DFT results

fluorite-type strontium chloride, -4.5% biaxial strain parallel to (001) by LDA -> strain energy 32.85 meV per atom, average of the two in-plane principal stresses (tension taken as positive) -4.723 GPa
3R-molybdenum diselenide (space group R3m), ε_[11-20] = -2%, uniaxial by GFN1-xTB (tight binding) (remark: doubtful: it relaxed to a cell whose proportions differ from the given one's by over 8%) -> strain energy 3.102 meV per atom, uniaxial stress (tension positive) -2.529 GPa
CsRbSn2O3 (space group R-3m), -0.8% biaxial strain in the (10-10) plane by LDA -> strain energy 0.619 meV per atom, average of the two in-plane principal stresses (tension taken as positive) -0.536 GPa
Ba3SrTa2O9 (space group P-3m1), +2.4% biaxial strain in the (10-10) plane by PET-OMat-S (machine-learned potential) -> strain energy 8.665 meV per atom, average of the two in-plane principal stresses (tension taken as positive) 3.460 GPa
β-digallium triselenide (space group Cc), +4.5% biaxial strain parallel to (010) by LDA -> strain energy 24.73 meV per atom, average of the two in-plane principal stresses (tension taken as positive) 3.536 GPa
cubic silver vanadium telluride (Ag3VTe4) (space group P-43m), biaxially strained by +2% in the (110) plane, cell otherwise fixed by PBEsol -> strain energy 3.631 meV per atom, average of the two in-plane principal stresses (tension taken as positive) 0.912 GPa
tetragonal WO3 (tungstic oxide) (space group P-421m), -2.25% biaxial strain parallel to (100) by rVV10 (remark: doubtful: the cells may differ in a second way, such as a distortion that only some of them made, so their differences needn't come from the stated change) -> strain energy -0.780 meV per atom
monoclinic AlPO4 (aluminum orthophosphate) (space group P21), +2.4% biaxial strain parallel to (001) by r²SCAN+D3(BJ)-ATM -> strain energy 1.670 meV per atom, average of the two in-plane principal stresses (tension taken as positive) 0.724 GPa
chalcopyrite copper gallium selenide, ε_[100] = +1.6%, uniaxial by LDA -> strain energy 0.975 meV per atom, uniaxial stress (tension positive) 0.940 GPa
L1₂-ordered Pt3Ag, +1.6% biaxial strain parallel to (001) by EAM (force field) -> strain energy 4.935 meV per atom, average of the two in-plane principal stresses (tension taken as positive) 3.134 GPa
scheelite-type lutetium orthovanadate, +1% biaxial strain parallel to (110) by r²SCAN -> strain energy 1.731 meV per atom, average of the two in-plane principal stresses (tension taken as positive) 2.450 GPa
monoclinic SiP (silicon phosphide) (space group C2/m), +3% axial strain along [010] at fixed cross-section by rVV10 -> strain energy 8.907 meV per atom, uniaxial stress (tension positive) 4.396 GPa
tetragonal silver copper indium selenide (AgCuIn2Se4) (space group I-4), shear strain of +4.5% between the [001] and [100] directions by r²SCAN+D3(BJ)-ATM+SOC -> strain energy 4.036 meV per atom, τ_shear 1.115 GPa
rhombohedral rubidium gold silicide (RbAu3Si) (space group R3m), +1.5% biaxial strain parallel to (11-20) by PBEsol -> strain energy 2.636 meV per atom, average of the two in-plane principal stresses (tension taken as positive) 1.179 GPa
NiB (space group Cmcm), -4.5% uniaxial strain along [010], other dimensions held by MACE-MPA-0 (machine-learned potential) -> strain energy 28.93 meV per atom, uniaxial stress (tension positive) -27.63 GPa
TiGaSi (space group Cmcm), -2.4% biaxial strain in the (001) plane by SevenNet-0 (machine-learned potential) -> strain energy 6.702 meV per atom, average of the two in-plane principal stresses (tension taken as positive) -2.980 GPa